First-principles data

| crystal | symmetry | case | method | remark | result |
|---|---|---|---|---|---|
| gas-phase dissociative ionization e⁻ + MnMe(CO)4 → MnMe(CO)3⁺ + CO + 2 e⁻ | - | - | B2GP-PLYP-D3(BJ)//ωB97X-D3(BJ) | not checked against measurements; a ground state's spin is unsure | thermochemical threshold E$_{th}$(0 K) 9.19 eV |
| (111) face of TiN with a complete fluorine adlayer in the bulk-continuation nitrogen sites | - | H2 adsorbed, simulation cell cross-section 0.93 nm² | transition-state theory on optB88-vdW//r2SCAN+rVV10 | not checked against measurements | log10 k$_{des}$ (k$_{des}$ in s⁻¹) for desorption of the intact molecule at 150 °C 11.6; log10 k$_{des}$ (k$_{des}$ in s⁻¹) for desorption of the intact molecule at 250 °C 11.6; log10 k$_{des}$ (k$_{des}$ in s⁻¹) for desorption of the intact molecule at 350 °C 11.5; log10 k$_{des}$ (k$_{des}$ in s⁻¹) for desorption of the intact molecule at 450 °C 11.5 |
| B-doped wurtzite GaN with B on 6.25% of cation sites | - | stress-free, single Ga$_{45}$B$_{3}$N$_{48}$ special quasirandom structure, collective polarization reversal through the hexagonal-BN-like intermediate | DFT-PBEsol | not checked against measurements | polarization reversal barrier 437.8 meV per formula unit; E$_{reversed}$ − E$_{initial}$ (dopants fixed in place) 0.0 meV per formula unit |
| atomic fluorine adsorbate on unpassivated RuAl(110) | - | surface concentration 1.00E14 cm-2 | RPBE | the same calculation in r2SCAN+rVV10 missed its lab check | E$_{slab}$+ads − E$_{slab}$ − E$_{ads}$,free -4.26 eV; E$_{ad}$ referenced to 0.5 F$_{2}$ -3.27 eV |
| HfO$_{2}$/SiO$_{2}$ gate stack on Si(110) | - | Si atom (bonded to 3 Si at 2.31 to 2.33 Å; 0.0 Å from the defect's centre; 0.6 Å into the Si from the Si/SiO2 interface at the channel's lower face) at a Si dangling bond (backed by three Si, a centre of the Pb family) (charge -1; 0.6 Å into the Si from the Si/SiO2 interface at the channel's lower face) in a stack | PBEsol ΔSCF on HSE06 geometries | atoms' shifts narrowly missed their lab check; one small model of the interface; the frozen core made Si's shifts 12% too large in test molecules | Si 2p CLS vs. the same atom with the defect absent -1.25 eV; initial-state component of the Si 2p CLS vs. the same atom in the defect-free cell -0.92 eV; contribution of final-state screening to the silicon 2p XPS shift compared with the same atom without the defect -0.33 eV |
| InMe3 adsorbed on hydroxylated bixbyite Y2O3(111), with 3.1 bridging OH per nm² | - | not dissociated, surface concentration 0.52E14 cm-2 | r2SCAN+rVV10 | - | surface deformation energy 0.24 eV; molecular deformation energy on adsorption 0.37 eV; interaction term of the adsorption energy, with adsorbate and surface in their deformed geometries -2.57 eV; nonlocal dispersion component of E$_{ads}$ -0.44 eV |
| OH-terminated amorphous SiO$_{2}$ (4.1 OH nm⁻²) | - | band of the symmetric C-H stretch of CH2 bonded to two C (mixed with the symmetric C-H stretch of CH3 bonded to O; one mode per cell) at the reacting site after the step O-H* + Si(nPr)(OMe)3 → O-Si(nPr)(OMe)2* + MeOH, supercell cross-section 1.5 nm² | r2SCAN+rVV10 | one small patch, and a learned potential made the glass; the product may have lower forms | ⟨d⟩ of the stretching bonds 1.096 Å; Cartesian interatomic force constant along the bond 28.8 eV/Å²; portion of the band attributable to the stated motion 61 % |
| pristine Cu(111) | - | reaction Hf(OiPr)4 → Hf(OiPr)3* + OiPr* (Hf(OiPr)4 = tetraisopropoxohafnium) at a full inhibitor layer of acetylacetone (enol) (bound by Hacac → C5H7O2* + ½ H2; 2.7 per nm²), simulation cell cross-section 1.48 nm² | r2SCAN+rVV10 | not checked against measurements; a product has no bond to the surface, and might desorb; includes a rearrangement of the surface; the inhibitors move aside, over an unknown barrier | reaction energy before product desorption, relative to the separated reactants -1.63 eV |
| gaseous GaMe3(NCMe)⁻ | - | doublet, anion of: (acetonitrile)trimethylgallium | ωB97X-D3(BJ) | - | Ga partial atomic charge (Hirshfeld) 0.41 e; net charge on each methyl ligand from Hirshfeld population analysis -0.31 e; Hirshfeld charge on the acetonitrile ligand -0.48 e; net Hirshfeld spin population at the Ga site 0.05; spin population (Hirshfeld) of each Me ligand 0.01; Hirshfeld spin population on the acetonitrile ligand 0.93 |
| AlN (amorphous) | - | one Ar atom | rev-vdW-DF2 on r2SCAN+rVV10 geometries | not checked against measurements; a learned potential made the glass; in some cells a lower path may be missing, or one of the path's saddles is unconfirmed, so the barrier may be too low, or counted from a lower form of the glass | migration barrier from the lowest-energy site to the highest saddle point on the most favorable path through the glass, median across 5 simulation cells 4.84 eV |
| pristine Ru(0001) | - | reaction AcOH → C2H3O2* + H* (by C-H scission; AcOH = acetic acid), simulation cell cross-section 1.01 nm² | optB88-vdW//r2SCAN+rVV10 | r2SCAN+rVV10 missed its lab check on barriers | activation barrier relative to the adsorbed state 0.64 eV; apparent activation energy relative to the separated reactants -0.31 eV |
| gas-phase dissociation MoOCl(OEt) → MoO(OEt) + Cl | - | - | r2SCAN-D4//ωB97X-D3(BJ) | not checked against measurements | bond dissociation energy D_0 4.37 eV |
| HfSi | Pnma | Si self-interstitial | r2SCAN + transition-state theory with r2SCAN vibrations | this method missed its lab check on diffusion in compounds | log10 of the defect diffusion coefficient along the b axis in cm²/s at 300 °C -16.3 |
| perovskite SrTiO3 with 4 Ba for Sr in 8 formula units | - | one quasi-random cell, stress-free, space group Cc, pseudocubic axes a ≤ b ≤ c | DFT-PBEsol | the same calculation in PBEsol on the r2SCAN+rVV10 structure missed its lab check | clamped-ion permittivity ε$_{∞}$,a 6.15; electronic dielectric constant ε$_{∞}$ along b 6.15; high-frequency relative permittivity parallel to the c axis 6.08 |
| Fe_ad on free-standing ML phosphorene | - | - | hybrid DFT (HSE06) | the same atoms are lower as another defect; such sites, shapes and spins missed their lab check | total spin magnetization for charge state +1 3 μB; nearest-neighbor Fe–P distance in charge state +1 2.27 Å; perpendicular height of the Fe atom above the sheet's outermost atomic plane for q = +1 1.14 Å; net Bader charge of Fe in the +1 charge state 0.64 e; total spin magnetization for charge state 0 4 μB; nearest-neighbor Fe–P distance in charge state 0 2.32 Å |
| gas-phase reaction ZnH(OEt) → Zn(OEt) + H | - | - | ωB97M-V//PBE0-D3(BJ) | - | bond-breaking enthalpy at 298 K 343.3 kJ mol⁻¹; Gibbs free energy of reaction at 298 K and 1 bar 310 kJ mol⁻¹; Gibbs free energy of reaction at 500 K and 1 bar 286 kJ mol⁻¹; Gibbs free energy of reaction at 700 K and 1 bar 262 kJ mol⁻¹ |
| slab model of the cubic HfO$_{2}$ (100) surface (Fm-3m, free-standing, 8 cation layers) | - | unpassivated, symmetry enforced | one-shot HSE06 on r2SCAN+rVV10 orbitals and geometries | not checked against measurements; keeps its phase only while its symmetry is held; the k-mesh can miss a band edge | ionization energy averaged over both surfaces 7.62 eV; mean electron affinity of the two faces 3.92 eV; calculated E$_{gap}$ (counting any surface states) 3.7 eV |
| a-InGaZnO (In:Ga:Zn = 1:2:1) | - | O atom (bonded to 1 In and 3 Zn; 2.48 Å from the defect) at an O vacancy holding one H (charge -1; as H on metal; the missing O was bonded to 1 In, 1 Ga and 1 Zn; nearest metals Ga at 1.7 Å, In at 2.1 Å, Zn at 2.5 Å, Ga at 2.9 Å and Ga at 3.1 Å) | HSE06 on r2SCAN geometries | such values missed their lab check; a learned potential made the glass; it may ionize in a larger cell; metals trap two of the electrons, and in HSE06 such forms are almost never as stable as charge +1 | ¹⁷O quadrupole coupling C_Q (eQV_zz/h) 2.12 MHz |
| sinoite (Si$_{2}$N$_{2}$O) | - | diffusion of interstitial Ga, path: the lowest for long-range travel along one line, charge +1 | DFT (r2SCAN) | not checked against measurements | lowest eigenvalue of the saddle-point elastic dipole tensor relative to the orientation-averaged ground state (positive for lattice expansion) -3.3 eV; middle principal value of the elastic dipole difference between the transition state and the orientational average of the ground state, positive for expansion -0.5 eV; max. principal value of the migration dipole tensor, transition state minus orientational average of the ground state (> 0 for expansion) 7.0 eV |
| monoclinic (P21/c) HfO2 with Sc on 3.12% of the cation sites and F on 1.56% of the anion sites | - | stress-free, one quasi-random Hf31ScO63F cell | DFT (LDA) | not checked against measurements | mean electronic dielectric constant 4.94 |
| gas-phase dissociation Mo(C4H6)(CO)⁺ → Mo(CO)⁺ + 1,3-C4H6 | - | ligand: butadiene | ωB97M-V//ωB97X-D3(BJ) | not checked against measurements; unsure, as CCSD(T) disagrees; a ground state's spin is unsure | D(0 K) 2.42 eV |
| H-covered Si(001)-2×1 | - | reaction BH3(g) + H* → BH2* + H2(g) (exchange with a surface group; the two bonds swap partners) at a surface Ge atom next to Ge, 2.36 nm² cell | r2SCAN+rVV10 | - | B-Ge bond length of the newly formed bond in the product 1.98 Å |
| InGaZnO$_{4}$ (amorphous, low density, 5.24 g/cm³) | - | Zn atom (bonded to 3 O; 2.57 Å from the defect) at an O vacancy (charge 0; the missing O was bonded to 2 In and 2 Zn; nearest metals In at 2.1 Å, In at 2.1 Å, Zn at 2.5 Å, Zn at 2.6 Å and Ga at 3.7 Å) | DFT (r2SCAN) | such values missed their lab check; a learned potential made the glass; includes a lasting rearrangement of the glass | C_Q (e²qQ/h) of ⁶⁷Zn 47.5 MHz; η$_{Q}$ 0.89 |
| the gas-phase abstraction Ru(C2H5)Cp(CO)2 + H → Ru(C2H4)Cp(CO)2 + H2 | - | - | ωB97M-V//ωB97X-D3(BJ) | this method missed its lab check on activation energies | enthalpy of activation at 298 K (doublet pathway, from separated reactants) 21.3 kJ mol⁻¹ |
| hydrogenated amorphous silicon carbonitride (SiCN:H) with 39% H (modelled as Si36N22C28H54) | - | reaction Si-H + HCl → Si-Cl + H2 of one molecule with one Si-H bond, at one 1.5 Å bond picked for a low transition state, with the attacked Si bonded to 1 H, 2 N and 1 C, and the leaving H to 1 Si | PBE0-D3(BJ) on r2SCAN+rVV10 geometries | the same calculation in r2SCAN+rVV10 missed its lab check on reaction energies; the glass is a bond-switching model | ΔE$_{rxn}$ (vs. free molecule + empty glass, by-product removed to the gas phase, negative = favourable) -0.82 eV |
| Sr–Pb pair (neutral atoms, isolated) | - | lowest electronic state found, relative to the separated-atom limit | scalar-relativistic Hartree-Fock | not checked against measurements | E$_{int}$ at R = 0.8 Å 727.4 eV; E$_{int}$ at R = 0.9 Å 452.2 eV; E$_{int}$ at R = 1 Å 289.7 eV |
| Ga/Ta-substituted TiO$_{2}$ with the α-PbO$_{2}$ crystal structure (2 Ti-site Ga and 2 Ti-site Ta per 8 f.u.) | - | lowest arrangement found, stress-free, space group Cc | r2SCAN+rVV10 | not checked against measurements; the α-PbO2-type cell's phonons weren't tested | shortest crystallographic axis length 4.568 Å; second-largest lattice parameter 4.927 Å; longest cell parameter 5.531 Å; V/f.u. 31.12 Å3; largest atomic shift from an ideal position 0.08 Å |
| dipolar dissociation (DD) channel e⁻ + SiHF$_{2}$Cl → Cl⁻ + [SiHF$_{2}$]⁺ + e⁻ (gas phase) | - | - | ωB97M-V//ωB97X-D3(BJ) | not checked against measurements | thermochemical threshold E$_{th}$(0 K) 9.75 eV |
| cubic diamond (C) | - | interstitial N atom, q = +1 | hybrid DFT (HSE06) | from a small supercell, whose images affect the defect strongly | on-site force constant of N along the softest direction 9.3 eV/Å²; on-site IFC of N (intermediate axis) 66.5 eV/Å²; on-site IFC of N (stiffest axis) 112 eV/Å² |
| gas-phase dissociative electron attachment e⁻ + Sn(allyl)Cl3 → Sn(allyl)Cl2⁻ + Cl | - | - | r2SCAN-D4//ωB97X-D3(BJ) | not checked against measurements | thermochemical threshold E$_{th}$(0 K) 0.42 eV |
| β-Ga2O3 (C2/m) with Cl on 1.67% of the O sites (9.5×10²⁰ cm⁻³) | - | periodic array of neutral dopants, site beside 3 Ga (1 of them tetrahedral), at the undoped r2SCAN lattice, no spin-orbit coupling | LAK on r2SCAN geometries | not checked against measurements | E$_{F}$ − E$_{C}$ (rigid-band approximation, undoped host at the same electron concentration) 1.024 eV; D(E$_{F}$) for rigid bands of the pure host at matched electron density 1.7e+21 per eV per cm³ |
| B-doped wurtzite AlN with B on 8.33% of cation sites | - | stress-free, one Al$_{44}$B$_{4}$N$_{48}$ SQS, most favourable unconstrained ferroelectric reversal path identified in a cell of 48 f.u. | HSE06 on r2SCAN+rVV10 geometries | not checked against measurements | polarization reversal barrier 81.9 meV per formula unit |